Calculated properties

With RPA@r²SCAN, we obtain for zinc lead sulfide (ZnPbS2) in P4/mmm a ΔE_mix vs. Fm-3m PbS and Fm-3m ZnS of 235.0 meV/atom.